Simulation summary

| Compound | Case | Method | Remark | C_Q(¹⁷O) [MHz] |
|---|---|---|---|---|
| amorphous InGaZnO4 | O atom (bonded to 2 In and 1 Zn; 3.87 Å from the defect) at an O vacancy (charge 0; the missing O was bonded to 2 Ga and 1 Zn; nearest metals Ga at 1.6 Å, Zn at 1.6 Å, Ga at 1.7 Å, Zn at 3.1 Å and In at 3.3 Å) | LAK on r2SCAN geometries | such values missed their lab check; a learned potential made the glass | 3.56 |